* rutile tin dioxide, Si_i defect: r2SCAN with HSE06 band edges (remark: a lower state may be missing; an unsure finite-size correction; the host's gap may be too narrow) (+/3+) defect level above the top of the valence band 2.78 eV, (+/3+) defect level below the bottom of the conduction band 0.07 eV
* initially bare Si0.5Ge0.5(100), with buckled dimers (p(2×2)), after adsorbing 6.5 HF per nm², removal of one surface atom as GeF4(g), 1.23 nm² cell: rev-vdW-DF2//r2SCAN+rVV10 (remark: not checked against measurements; a rebuilt layer, which a real surface needn't reach; an upper bound; one random arrangement of the alloy) energy required for removal at the least strongly held site found, any ligands being taken from the surface 6.73 eV
* substitutional N on an O site near the amorphous HfO2/amorphous SiO2 interface, at a depth of 0.7 Å in amorphous HfO2 from interface 1, with 1 Hf and 1 Si nearest neighbors: HSE06 (remark: one site in one model; this method missed its lab check) Fermi-contact term A_iso for N-14, atom of highest spin density, q = +2 37.1 MHz
* SiHCl2CH3 + Al(CH3)3 → SiCl2(CH3)2 + AlH(CH3)2 (gas-phase ligand exchange): CCSD(T)//ωB97X-D3(BJ) (remark: not checked against measurements) ΔrH(298 K) -13.1 kJ mol⁻¹
* stack of 6 WSe2 monolayers in AbA/BcB/AbA/BcB/CaC/BcB order from the bottom, stacking written from the bottom layer up, anion sites capitalized: optB86b-vdW (remark: not checked against measurements) vacuum-aligned VBM (upper-side vacuum) -5.037 eV, energy of the conduction band bottom with the top-side vacuum level set to zero -3.986 eV
* bare La2O3(0001) in its hexagonal polymorph, ordered monolayer of the thiol C4H10S (R-SH → RS* + H*, R = butyl, H* on a surface anion), Γ = 3.74 molecules nm⁻², 2/cell: rev-vdW-DF2 (remark: this kind of calculation missed its lab check; includes a rearrangement of the surface) film thickness from the topmost atom of the uncoated substrate to the topmost atom of the monolayer, ignoring hydrogen 5.3 Å
* layered hexagonal (held flat) AlN with Hf on 6.25% of the cation sites and compensating vacancies on 2.08% of the cation sites, clamped to the wurtzite phase's (0001) plane at -2% biaxial strain, one quasi-random Al44Hf3N48 cell: PBEsol (remark: not checked against measurements) a-axis lattice constant 3.084 Å, cell parameter c 4.608 Å
* an O vacancy near the interface of nitrided SiO2 on the polar faces of 4H-SiC, 0.6 Å into the amorphous SiO2 from interface 2, the C face, (000-1), of 4H-SiC against nitrided SiO2, total charge +1, reaction: among the atoms of Si-H-C, a step that breaks C-H and forms C-Si and O-H: HISS + transition-state theory with a kT/h prefactor (remark: one path at one site in one model; a more direct path may be much lower; not checked against measurements) log₁₀ of the forward reaction rate (s⁻¹) including zero-point energy at 125 °C -6.0, log₁₀ of the forward reaction rate (s⁻¹) including zero-point energy at 400 °C 2.0
* TiCl4/C54-TiSi2(111) (Si termination, N(CH3)2 precoverage 3.7 nm⁻²), A = 1.36 nm²: r2SCAN+rVV10//rev-vdW-DF2 (remark: the same calculation in rev-vdW-DF2 missed its lab check on clean surfaces) ΔE_ads (negative for stable adsorption) -0.76 eV
* hydrogen-terminated germanium (110) with one Ge-H bond per top-layer atom, etch step (*Ge)(*GeH)2GeH + Br(g) → (*Ge)(*GeH)2Ge• + HBr(g) (Br• taking H), in-plane cell area of 1.36 nm²: r2SCAN+rVV10 (remark: other bonds change too; the etchant has already bound at the start; the saddle may be that of another motion) Br-H distance at the transition state (a bond that the reaction forms) 2.61 Å, germanium–hydrogen separation in the transition state for the bond that breaks 1.55 Å
* ditungsten carbide (W2C) (P-31m), Mn diffusion via vacancies, substituting for W, as a complex with a vacant W site: optB86b-vdW on r2SCAN geometries Mn magnetic moment at the saddle point 1.85 μ_B
* low-density amorphous InGaZnO4 (5.24 g/cm³), mean spectrum of 8 random O atoms, pristine, quenched model 5, 1 eV broadening, energies calibrated against the measured ZnO peak: r2SCAN with half a core hole (remark: not checked against measurements; a learned potential made the glass) absorption cross-section at the only O K-edge peak 0.90 Mb
* NH2O⁻-induced Si–Si cleavage of SiHF2-SiH3 in water (cluster model for Si), 3 extra explicit H2O, [etchant] = 1 M, associative pathway: PBE0-D3(BJ)/SMD//B3LYP-D4 (remark: this method missed its lab check) ΔG(INT1, adduct) at 25 °C relative to separated reactants -55.9 kJ mol⁻¹, Gibbs free energy of the second intermediate (adduct) relative to the separated reactants at 25 °C -5.4 kJ mol⁻¹, ΔG(separated reactants → adduct IM3) at 25 °C -27.1 kJ mol⁻¹, Gibbs energy of the fourth transition state relative to the separated reactants (Si-Si breaks, 25 °C) -13.4 kJ/mol, G(INT4) − G(separated reactants), bond broken, new group on the center, 25 °C -48.6 kJ mol⁻¹, Gibbs free energy of TS5 (H transfer) relative to the separated reactants at 25 °C -48.0 kJ mol⁻¹
* TiAl3 (I4/mmm), He trapped at a vacancy of Al, the lowest of the inequivalent Al sites, He next to 4 Ti and 8 Al: PBEsol on rescaled r2SCAN geometries (remark: not checked against measurements) binding energy Eb between the vacancy and the He interstitial (zero-point vibrations omitted, positive if binding is favourable) 2.35 eV, energy released when the vacancy captures an interstitial He atom (positive if exothermic, with r²SCAN zero-point correction) 2.40 eV
* a-Ga-Zn-O (cation ratio Ga:Zn = 2:1), Ga atom (bonded to 4 O at 1.80 to 1.90 Å) (the lower in coupling of 2 such), pristine structure from quench run 6: HSE06 on r2SCAN geometries (remark: such values missed their lab check; a learned potential made the glass) nuclear quadrupole coupling constant C_Q of ⁷¹Ga -24.7 MHz
* ZnO (P63mc) with As on 6.25% of the Zn sites (2.6×10²¹ cm⁻³), periodic array of neutral dopants, at the undoped r2SCAN lattice, site symmetry m, no spin-orbit coupling: LAK on r2SCAN geometries (remark: not checked against measurements) energy shift on doping of the lowest component of the split conduction band minimum -2.041 eV, spectral weight of the lowest sublevel of the split CBM 7 %, shift with doping of the next-to-lowest level of the split conduction band minimum (CBM) 0.475 eV, spectral weight (split conduction band edge, 2nd-lowest level) 77 %
* reaction Cu(P(CH3)3)(Cp)* → Cu(Cp)* + P(CH3)3* on Al-terminated θ-CuAl2(001) precovered with 6.0 C2H5 per nm², A = 1.83 nm²: rev-vdW-DF2 (remark: this method missed its lab check on clean surfaces' barriers; the surface itself rearranges; the layer rearranges into a higher form than its reference, and a lower one may exist; the search may have missed a lower arrangement of the layer; getting through the layer probably has a higher barrier) apparent activation energy relative to the gas-phase reactant 1.27 eV
* gaseous ZrPh(OMe)3, name: trimethoxo(phenyl)zirconium: r2SCAN-D4//ωB97X-D3(BJ) (remark: not checked against measurements; the ion is at best metastable) AEA 0.01 eV, vertical photodetachment energy of the anion 0.88 eV
* a shorted capacitor of tetragonal (P4mm) PbZr0.5Ti0.5O3 (001) between Ni-ended NiAl(001) electrodes, 16 cation planes thick, ending in (Zr,Ti)O2 below and PbO above, ordered alloy, CsCl-type NiAl strained to fit the film, abrupt single-domain model, polarized away from the top interface, planes counted from the interface that the polarization points away from: r2SCAN+rVV10 (remark: not checked against measurements) cation–anion polar displacement along the film normal in cation plane 7 0.38 Å, cation–anion polar displacement along the film normal in cation plane 8 0.28 Å, cation–anion polar displacement along the film normal in cation plane 9 0.38 Å, cation–anion polar displacement along the film normal in cation plane 10 0.28 Å, cation–anion polar displacement along the film normal in cation plane 11 0.38 Å, cation–anion polar displacement along the film normal in cation plane 12 0.28 Å
* near-interface Ge dangling bond (three O neighbours) with an extra H, GeO2 on Ge(001), 3.6 Å from interface 2 on the amorphous GeO2 side: HISS (remark: one site in one model; a nearby site is lower; a lower state of another sort isn't counted; a lower structure may be missing; not checked against measurements) passivation energy relative to H2 molecules (negative if exothermic) with the Fermi level at Ge midgap -1.43 eV
* diffusion of Ir along the (10-12)[1-210] symmetric tilt GB in hcp Ru: PBEsol (remark: the same calculation in r2SCAN missed its lab check) Ir–V pair migration energy along [1-210] (Ru sites) 2.39 eV, Ir–V pair migration energy along [10-1-1] (Ru sites) 2.87 eV
* beta-gallium oxide (C2/m), Au_Ga defect, Ga site with 6 O ligands, mean bond length 2.00 Å, net spin moment 0 μB when the charge is +2 and 1 μB when it is +1: DD-r2SCAN + one-dimensional multiphonon theory with HSE06 coupling (remark: from an extrapolated curve; other routes probably dominate; depends on where the coupling is taken; such values missed their lab check badly, and real capture can be far faster) electron trapping cross-section at 300 K, direct multiphonon mechanism, trap charge +2 before capture 4e-24 cm²
* sinoite (disilicon dinitride oxide), O_N defect, total magnetization (μB): 0 for q = -1, 1 for q = -2, metastable minimum for q = -2: HSE06 (remark: one charge is never the lowest (negative U); one charge would lose its carrier to a band; from an extrapolated curve; such barriers missed their lab check, and real ones can be far lower) Marcus barrier for electron capture in charge state -1 0.43 eV
* silicon carbodiimide nitride (Si2CN4) (Aea2), Pd_C defect: DD-RSH-CAM (remark: this charge state isn't settled) nearest-neighbor Pd-N distance (charge state +2) 1.91 Å, palladium displacement from the lattice site in the +2 charge state 1.44 Å, nearest-neighbor Pd-N distance (charge state +1) 1.89 Å, palladium displacement from the lattice site in the +1 charge state 1.40 Å, nearest-neighbor Pd-N distance (charge state 0) 1.90 Å, palladium displacement from the lattice site in the 0 charge state 1.29 Å
* clean InAs(110), reaction Al (adatom) + In (top layer) → Al (top layer) + In (adatom) (incorporation of an adatom), 1.57 nm² cell: r2SCAN+rVV10 average distance from the Al adatom to its bonded host neighbors 2.75 Å, average Al–host bond length for Al in the top layer 2.42 Å
* O/TiN(100) at a coverage of 5.6 atoms/nm² on the initially bare surface, recoil ejection of TiO2 from the surface, TiO2 with its shared ligands kicked outward normal to the surface, its Ti bonded to 2 surface N atoms and its O atoms making 2 bonds to surface Ti, Ti 1.04 Å under the uppermost atom, 0.71 nm², 0 K: r2SCAN+rVV10 on r2SCAN geometries (remark: not checked against measurements) energy to remove a neutral TiO2 fragment to infinity without any relaxation 12.21 eV
* 3C-silicon carbide, Au_i defect, q = +1: PBEsol (partly with r2SCAN force constants) + T-matrix (remark: not checked against measurements; the defect's scattering is probably a little low; a charged defect's resonance can depend on the cell's size; from a small supercell, whose images affect the defect strongly) lowest frequency of resonant phonon scattering, identified from phase shifts, sharp or broad 2.1 THz
* amorphous organosilicate dielectric (SiCOH) containing one -CH3 group per silicon atom (simulated as Si22C22O33H66), reaction Si-CH3 + HBr → Si-Br + CH4 of one molecule with one Si-CH3 bond, site selected as typical, Si–C distance 1.84 Å, first shell of 3 O and 1 C for the attacked Si, 3 H and 1 Si for the leaving C, Si–C–neighbor angles 109°, 112°, 112°: rev-vdW-DF2 on r2SCAN+rVV10 geometries (remark: the same calculation in r2SCAN+rVV10 missed its lab check on reaction energies; the glass is a bond-switching model) reaction energy (relative to the gas-phase molecule and pristine glass, by-product in the gas phase, negative if exothermic) -0.94 eV
* amorphous In-Ga-Zn-O (In:Ga:Zn = 1:4:1), O atom (bonded to 2 In, 1 Ga and 1 Zn; 3.54 Å from the defect) at interstitial H (charge +1; as a hydroxyl; nearest metals Ga at 2.2 Å, Zn at 2.4 Å, Ga at 2.7 Å, In at 2.8 Å and In at 2.9 Å): r2SCAN (remark: such values missed their lab check; a learned potential made the glass; the sign means little, as η is near 1) ¹⁷O NMR quadrupolar coupling parameter C_Q 2.60 MHz, ηQ 0.96
* pristine (0001) facet of α-phase Al2O3, surface O atom (bonded to 2 Al, and to Si of the adsorbate; 0.1 Å above the adsorbate-free surface's top heavy atom) beside reacted SiMe2Cl2 (split into C2H6ClSi (on O) and Cl (on Al)), adsorbate coverage of 0.73 per nm²: HSE06 ΔSCF on r2SCAN+rVV10 geometries (remark: its lab check passed, but had no case like this; other products may be lower) O 1s binding energy (referenced to the vacuum level of the adsorbate-free surface, calibrated to one measured line) 536.89 eV, O 1s binding energy shift relative to the substrate peak 1.66 eV
* R3m-structured InGaZnO4 with 4.9×10²⁰ W atoms per cubic centimeter in place of 4% of its Ga atoms, layered crystal, Ga and Zn never sharing a layer, neutral dopant supercell, cell not relaxed after doping (undoped r2SCAN lattice), 3m site, no spin-orbit: TASK on r2SCAN geometries (remark: not checked against measurements; another form is close in energy, and other methods may prefer it; one dopant per cell can't show mixed charge states) number of free electrons donated by each dopant atom 1
* monoclinic zirconia, Se_O defect, charge +3, spin 1/2, on the O site with 3 Zr at a mean 2.09 Å, about C1 symmetry, nucleus: O with 4 Zr at 2.11 to 2.33 Å, 3.07 Å from the atom with the most spin: HSE06 (remark: this charge is never the stable one) smallest-magnitude principal value of the ¹⁷O hyperfine tensor -2.15 MHz, intermediate-magnitude principal value of the ¹⁷O hyperfine tensor -2.18 MHz, ¹⁷O HFC principal value Aii (greatest in magnitude) -8.89 MHz, core spin-polarisation contribution to A_iso(¹⁷O) 1.66 MHz